Simulation summary

Compound & Symmetry & Method & Elastic stiffness c33 [GPa] & Elastic stiffness c44 [GPa] & Poisson's ratio (Hill) & Longitudinal acoustic velocity (polycrystalline average) [km/s] & Transverse sound velocity v$_{t}$ of the polycrystalline aggregate [km/s] & Debye temperature from elastic constants [K] \\
\hline
CaZnO$_{2}$ & P3$_{1}$21, no. 152 & DFT-PBEsol & 146.2 & 27.44 & 0.426 & 5.640 & 2.020 & 286.2 \\